DFT results

SrAu6Ge (R-3m, #166) by r²SCAN → density of electronic states at εF 0.35 per eV per atom
Mg2Zn2Ga7 (C2/m, #12) by r²SCAN → density of electronic states at εF 0.30 per eV per atom
ordered RbMg0.5Zn1.5F6 (R-3m, #166) by r²SCAN → density of electronic states at εF 0.27 per eV per atom
LuNiAl2 (Cmcm, #63) by r²SCAN → density of electronic states at εF 0.37 per eV per atom
CaIrAs (Cmcm, #63) by r²SCAN → density of electronic states at εF 0.29 per eV per atom
Er2Cr2C3 (C2/m, #12) by r²SCAN → density of electronic states at εF 0.37 per eV per atom
ZrNbNiSi2 (C2/m, #12) by r²SCAN → density of electronic states at εF 0.48 per eV per atom
CuIn2SbO6 (R3, #146) by r²SCAN → density of electronic states at εF 0.13 per eV per atom
Mn5PdS8 (F-43m, #216) by r²SCAN → density of electronic states at εF 0.35 per eV per atom
SrRh2Sn (P63/mmc) by r²SCAN → density of electronic states at εF 0.34 per eV per atom
MnPd12Pt3 (P4/mmm, #123) by r²SCAN → density of electronic states at εF 1.33 per eV per atom
MnSbSe3 (Pnma, #62) by r2SCAN+rVV10 → density of electronic states at εF 0.23 per eV per atom
Pd2Au5Al (Pbam, #55) by r²SCAN → density of electronic states at εF 0.26 per eV per atom
La2MgIr3As4 (P-4m2, #115) by r²SCAN → density of electronic states at εF 0.34 per eV per atom
SrMg4Pd (Pmma, #51) by r²SCAN → density of electronic states at εF 0.52 per eV per atom
Cu3AsTe4 (Pmn2_1, #31) by r2SCAN+rVV10 → density of electronic states at εF 0.39 per eV per atom